[HSE06] GaN, point defect W_i, charge +3, spin 1/2, about Cs symmetry, nucleus: Ga with 4 N at 1.88 to 2.10 Å and 1 Ga at 2.49 Å, 3.75 Å from the atom with the most spin, mean of 2 alike: quadrupole coupling eQVzz/h of ⁶⁹Ga = -47.4 MHz, field-gradient asymmetry η = 0.79, net spin on the atom (in its Voronoi cell) = 0.004 electrons, net s spin on the atom (in its PAW sphere) = 0.001 electrons, net p spin on the atom (in its PAW sphere) = 0.002 electrons
[DD-PBE0 on HSE06 geometries] InGaZnO4 (P2/m), Ga on Zn's site next to a vacancy of In, Ga and Zn ordered in rows, charge -1, spin 1/2, on the In site with 6 O at a mean 2.19 Å, about Cs symmetry, nucleus: Ga with 5 O at 1.85 to 2.17 Å, 4.63 Å from the atom with the most spin, mean of 2 alike: quadrupole coupling eQVzz/h of ⁶⁹Ga = -15.4 MHz, net spin on the atom (in its Voronoi cell) = 0.000 electrons
[DD-PBE0 on HSE06 geometries] β-Ga2O3 (C2/m), point defect Fe_Ga, charge 0, spin 5/2, on the Ga site with 6 O at a mean 2.00 Å, about Cs symmetry, nucleus: Ga with 6 O at 1.94 to 2.07 Å, 3.05 Å from the atom with the most spin, mean of 2 alike: quadrupole coupling eQVzz/h of ⁶⁹Ga = 9.43 MHz, net spin on the atom (in its Voronoi cell) = 0.003 electrons
[PBEsol on HSE06 geometries] HfZrO4 (Pc), Ga on Hf's site, polar orthorhombic phase, Hf and Zr in alternate (001) planes, charge +1, spin 1, about C1 symmetry, nucleus: Ga with 5 O at 1.90 to 2.04 Å, part of the defect, 2.01 Å from the atom with the most spin (remark: a lower, rearranged state exists): quadrupole coupling eQVzz/h of ⁶⁹Ga = -13.6 MHz, net spin on the atom (in its Voronoi cell) = -0.008 electrons